Simulation summary

[M06-2X] Al₆PAs₅ (P4̄m2), at 2 GPa: calculated direct band gap = 4.125 eV
[DFT-HSE06] AgTlI₂ (I4/mcm), at 3 GPa: calculated direct band gap = 1.798 eV
[DFT-HSE06] RuPSe (P21/c), at 9 GPa: calculated direct band gap = 1.667 eV
[DFT-PBEsol] BaGeF₆ (R3̄m): calculated direct band gap = 5.797 eV
[DFT-HSE06] LaAlF6 (R-3): calculated direct band gap = 9.403 eV
[DFT-HSE06] AuAgCl₆ (P312), +2.25% shear strain between [0001] and [1-100]: calculated direct band gap = 0.928 eV
[r2SCAN+D3(BJ)] Na₂PtI₆ (R3̄), +3% uniaxial strain along [11-20], other dimensions held: calculated direct band gap = 1.513 eV
[DFT-HSE06] MgZn4S3Te2 (Imm2), -2% uniaxial strain along [100]: calculated direct band gap = 1.986 eV
[DD-r2SCANH] MgGa₂SiP₄ (I4̄2m): calculated direct band gap = 2.361 eV
[r2SCAN0] SrSbBiO₆ (P312), +3% uniaxial strain along [11-20], other dimensions held: calculated direct band gap = 4.123 eV
[MS-B86bl] PbAs₂Te₄ (R3̄m): calculated direct band gap = 0.574 eV
[DFT-HSE06] Be₂Cd₃Te₅ (I4̄m2): calculated direct band gap = 2.188 eV